Calculated properties

## In-Ga-Zn oxide (amorphous, 2:1:2 metal atomic ratio), O atom (bonded to 3 In and 1 Zn; 2.91 Å from the defect) at interstitial H (charge +1; as a hydroxyl; nearest metals In at 2.6 Å, Zn at 2.7 Å, In at 2.7 Å, Ga at 2.7 Å and In at 3.0 Å)
LAK on r2SCAN geometries results
remark: such values missed their lab check; a learned potential made the glass
nuclear quadrupole coupling constant C_Q of ¹⁷O: 2.00 MHz

## HfO2 in Pca21, C on O's site, on the O site with 3 Hf neighbours at a mean 2.10 Å, net spin 1 μB at charge +1 and 0 μB at charge 0, in a metastable form at charge +1
DFT-r2SCAN results
configuration coordinate displacement ΔQ for the +1/0 transition: 2.98 amu^½ Å
maximum atomic displacement between charge states +1 and 0: 0.14 Å

## bare tetragonal SrTiO3(001), SrO-ended, ordered monolayer of the amine C18H39N (R-NH2 → RNH2*, R = octadecyl), coverage 3.3 molecules nm⁻², 1 per surface cell
BEEF-vdW on rev-vdW-DF2 geometries results
remark: not checked against measurements
energy change per molecule on reaction of the gas with the uncoated surface (negative if energy is released): -1.71 eV

## fluorinated anatase TiO2(101), with 5.2 terminal F and 5.2 bridging F per nm², after adsorbing 1.7 HF per nm², removal of one surface atom as H2O(g), A = 1.16 nm² per surface cell
HSE06//r2SCAN+rVV10 results
remark: not checked against measurements; a rebuilt layer, which a real surface needn't reach; an upper bound
lowest removal energy found among the sites, with any ligands supplied by the surface: 0.75 eV

## aqueous-phase scission of the scandium–oxygen bond in Sc(OH)F(H2O)-OSc(OH)2(H2O) (a molecular model for Sc2O3) by the HF2⁻ ion, explicit solvation by 3 further H2O, 1 mol dm⁻³ etchant, mechanism in which the metal first coordinates the new ligand
r2SCAN-D4/SMD//B3LYP-D4 results
remark: this method missed its lab check; includes the metal's uptake of water; the metal may hold too few waters; forms with a further bridge, which can be much lower, were left out
reactant-complex free energy at 25 °C, referenced to the free reactants: -81.7 kJ mol⁻¹
free energy of the Sc–F bond-forming transition state TS1 relative to the isolated reactants at 25 °C: -68.0 kJ mol⁻¹
ΔG(separated reactants → Int3, 25 °C) with the bond unbroken and a new metal-bound group other than H₂O: -114.9 kJ mol⁻¹

## Si dangling bond (backed by two Si and one O) with added Cl near the interface of SiO2 on Si0.75Ge0.25(001) strained to Si, z = 0.8 Å into Si0.75Ge0.25, with z = 0 at interface 2
DFT-HSE06 results
remark: one site in one model; the site was built around H, so may be tight; a lower structure may be missing; not checked against measurements
Eb(Cl) at constant q = 0 (vs. free Cl atom, Eb > 0 means bound): 2.68 eV
binding energy with respect to free atomic chlorine (positive if favorable) for a Fermi level at the Si0.75Ge0.25 valence band edge: 2.37 eV
binding energy with respect to free atomic chlorine for a mid-gap Fermi level in Si0.75Ge0.25 (positive means favourable): 2.68 eV
energy released on binding a free Cl atom with the Fermi level at the bottom of the Si0.75Ge0.25 conduction band: 2.68 eV

## a single Os adatom on bare TiN(100)
r2SCAN+rVV10 results
shortest distance to an N atom at the most stable adsorption site: 1.90 Å
perpendicular height over the clean surface's highest atom, in the most favorable site: 1.66 Å
net atomic charge from Bader analysis at the most stable site: -0.58 e
adatom local spin magnetic moment, magnitude, by Hirshfeld analysis at the energetically most favorable site: 0.00 Bohr magnetons

## amorphous In-Ga-O with In:Ga = 1:5, Ga atom (bonded to 4 O at 1.85 to 1.89 Å), melt-quench model no. 4, without defects
LAK on r2SCAN geometries results
remark: such values missed their lab check; a learned potential made the glass; the sign means little, as η is near 1
⁷¹Ga QCC (C_Q): -12.2 MHz

## cubic boron monoarsenide in F-43m, Na atom occupying a B lattice site (Na_B), q = -2, Na displaced from the lattice site on relaxation, similar to a vacancy–interstitial complex
DFT-HSE06 results
remark: from a small supercell, whose images affect the defect strongly; rough, as a distortion around the defect is nearly unstable
smallest eigenvalue of the on-site force-constant matrix of Na: 5.7 eV/Å²
Na self-force constant in the principal direction of intermediate stiffness: 14.4 eV/Å²
on-site spring constant k_max of sodium in the direction of greatest stiffness: 14.4 eV/Å²

## amorphous Si2N2O surface bearing 1.7 NH2, 3.4 OH and 3.4 NH nm⁻², surface N atom (bonded to H and Si, and to C of the adsorbate; 1.2 Å below the adsorbate-free surface's top heavy atom) beside reacted CF3COOH (inserted into a surface Si-N bond), coverage = 0.85/nm2
HSE06 ΔSCF on r2SCAN+rVV10 geometries results
remark: its lab check passed, but had no case like this; one small patch, and a learned potential made the glass; the surface is metastable, as it has a lower form; other products may be lower
N 1s core-level binding energy (CLBE, from the surface's pre-adsorption vacuum level, aligned to one measured peak): 403.77 eV
N 1s BE shift from the substrate signal: 1.51 eV

## α-quartz SiO2(0001), 9.7 geminal silanols/nm², after OH → F exchange of 9.7 per nm², one impact of a neutral 25 eV Ar atom, normal-incidence trajectory, lateral offset 1.19 Å from F (1.3 Å above top) and 1.39 Å from Si (at top), T = 0 K, depths from the top host atom (positive into the slab)
r2SCAN molecular dynamics results
remark: one trajectory, not a mean
instantaneous slab kinetic energy (t = 1.2 fs): 0.00 eV
instantaneous slab kinetic energy (t = 7.1 fs): 0.00 eV
instantaneous slab kinetic energy (t = 13.1 fs): 0.04 eV
instantaneous slab kinetic energy (t = 19.3 fs): 1.18 eV
instantaneous slab kinetic energy (t = 20.7 fs): 1.95 eV
instantaneous slab kinetic energy (t = 26.5 fs): 6.06 eV

## zinc-blende gallium monophosphide, As atom occupying a Ga lattice site (As_Ga), lowest-energy configuration for each charge state
DFT-r2SCAN results
remark: not checked against measurements
principal value of the isotropic elastic dipole tensor, P, for q = 0 (positive = expansive): 5.1 eV

## C dangling bond back-bonded to three Si atoms near the interface of SiO2 on the polar (0001) and (000-1) faces of 4H-SiC, 0.8 Å into the 4H-SiC from interface 2, the C face, (000-1), of 4H-SiC against SiO2, total charge -1, reaction: C-H + H in a bond of the channel → bare C + H2
DFT-HSE06 results
remark: one path at one site in one model; the bonds that change differ from those named; only one step of a longer route, starting from an intermediate; this method missed its lab check
energy of the initial state relative to the neutral dangling bond alone, H2 in the gas and an electron at the conduction edge of 4H-SiC: -2.70 eV

## tetragonal germanium(IV) oxide, Fe atom occupying a Ge lattice site (Fe_Ge), lowest-energy configuration for each charge state
DFT-HSE06 results
remark: the supercell may bias an open shell's anisotropy; not checked against measurements
minimum principal component of the elastic dipole tensor for q = 0 (positive = expansive): -3.1 eV
middle principal value of the elastic dipole tensor Pij at q = 0 (positive = expands the crystal): -2.7 eV
maximum eigenvalue of the elastic dipole tensor Pij for q = 0 (positive = expansive): -1.2 eV

## clean In0.5Ga0.5As(110) surface, etch step NF3(g) → F (on 1 In) + NF2 (on 1 As) (NF3 breaking its N-F bond), 1.46 nm² slab model
RPBE//r2SCAN+rVV10 results
remark: not checked against measurements; the alloy is an ordered stand-in
reaction barrier measured from the adsorbed initial state: 0.17 eV
E(TS) − E(separated reactants): 0.36 eV
activation energy of the reverse reaction: 1.61 eV
overall barrier height (largest energy of any state relative to any preceding state): 0.36 eV

## step HCHO* → CH2* + O* on hfac-precovered Rh(111) (1.3 hfac/nm²), 1.57 nm² cell, hfac: hexafluoroacetylacetonate
harmonic transition-state theory on RPBE//rev-vdW-DF2 results
log₁₀ of the forward rate constant kf (s⁻¹) at 200 °C: 2.1
log₁₀ of the forward rate constant kf (s⁻¹) at 300 °C: 4.0
log₁₀ of the forward rate constant kf (s⁻¹) at 400 °C: 5.4
common logarithm of the rate constant of the back reaction in s⁻¹ per site, at 300 °C and unit coverages: 2.2